Calculated properties

At the r²SCAN level, trigonal GaAlGeSiAs2 [P3m1] shows a magnetic moment of 0.00 μB/atom. At the DD-r2SCANH with spin-orbit coupling level, triclinic Ga4Te3Se3 [P1] shows a computed band gap of 2.00 eV. At the r²SCAN level, MgOsB2 [Pnma] shows a density of 8.95 g/cm³, an energy above competing phases of 42 meV/atom, a cohesive energy of 5.74 eV/atom and a states at Fermi level of 0.18 per eV per atom. At the time-dependent LDA level, hexagonal MoRu3Os4 [P-6m2] shows a main peak of electron energy loss by TDDFT of 30.0 eV. According to r²SCAN, orthorhombic V3NiB5 [Cmcm] has a cohesive energy of 6.23 eV/atom and a states at Fermi level of 0.386 per eV per atom. At the phonons at Γ and the response to a field (r2SCAN) level, KBaBiUO7 [Ama2] shows a static permittivity, as AMSET was given it of 16.2 and a polar phonon's effective energy of 52 meV. According to HSE06, on the structure from r2SCAN, of the electrons alone, at long wavelengths, monoclinic K5V10O27F [Pm] has a birefringence in HSE06 of 0.411 and a refractive index in HSE06 of 1.889. According to Boltzmann equation in PET-MAD, on a structure that the potential relaxed and DFT didn't, tetragonal PtSe [P42/m] (temperature: 300) has a share of the lattice thermal conductivity that is tunnelling between modes at 300 K by the Boltzmann equation in a learned potential of 0.58 %, a share of the heat-carrying phonons' scattering that is by four-phonon collisions at 300 K by the Boltzmann equation in a learned potential of 8.2 %, a free path beyond which half of the heat is carried at 300 K by the Boltzmann equation in a learned potential of 222.9 nm, a lattice thermal conductivity along a at 300 K by the Boltzmann equation in a learned potential of 21.95 W/(m K), a lattice thermal conductivity along b at 300 K by the Boltzmann equation in a learned potential of 21.95 W/(m K) and a lattice thermal conductivity along c at 300 K by the Boltzmann equation in a learned potential of 18.27 W/(m K). At the r²SCAN level, tetragonal Na2Li2NbO4 [I4/mmm] (remark: the magnetic order is undecided) shows a largest atomic moment of 0.35 μB, a magnetisation of 0.09 T, a size of the spin polarisation at Fermi level of 73 % and a lead of parallel spins over the best other order of 0.2 meV per magnetic atom. At the r²SCAN level, tetragonal Co3PtGa4 [P4/mmm] shows a magnetic moment of 0.04 μB/atom. At the Boltzmann equation in PET-MAD, on a structure that the potential relaxed and DFT didn't level, ternary skutterudite Co2Sn3Se3 (temperature: 300) shows a mean lattice thermal conductivity at 300 K by the Boltzmann equation in a learned potential of 6.66 W/(m K), a lattice thermal conductivity in its best direction at 300 K by the Boltzmann equation in a learned potential of 7.20 W/(m K), a lattice thermal conductivity in its worst direction at 300 K by the Boltzmann equation in a learned potential of 6.40 W/(m K), a ratio of the best direction's lattice thermal conductivity to the worst's at 300 K by the Boltzmann equation in a learned potential of 1.13, a mean lattice thermal conductivity with one isotope of each element at 300 K by the Boltzmann equation in a learned potential of 6.81 W/(m K) and a mean width of the phonons, as a share of their frequency, at 300 K by the Boltzmann equation in a learned potential of 0.58 %. At the AMSET (r2SCAN's bands fitted to HSE06's, with spin-orbit coupling) level, monoclinic GaSiO2N [C2/m] (temperature: 300, bands: hse06, carriers: electrons, doping: 19) shows a mobility of electrons at 300 K by AMSET of 315 cm²/(V s), a mobility of electrons at 300 K by AMSET along the second-best axis of 299 cm²/(V s), a share of polar phonons in the pure crystal's scattering of electrons at 300 K of 84 %, a rate at which polar phonons scatter electrons in the pure crystal at 300 K of 12.1 per ps, a mobility with 10¹⁹ electrons per cm³ at 300 K by AMSET of 126 cm²/(V s) and a conductivity with 10¹⁹ electrons per cm³ at 300 K by AMSET of 201 S/cm. According to r²SCAN, orthorhombic BaMg2Si2O7 [Cmcm] has a density of 3.49 g/cm³, an energy above competing phases of 11 meV/atom and a cohesive energy of 6.03 eV/atom. According to DD-RSH-CAM with spin-orbit coupling, monoclinic LiCdBSe3 [Cc] has a computed band gap of 3.56 eV. According to HSE06, tetragonal ThHf3Zr4O16 [I-4m2] has a formation energy of -3.60 eV/atom. According to r2SCAN+rVV10, cubic La6YS8 [Fm-3m] has a bulk modulus of 76 GPa.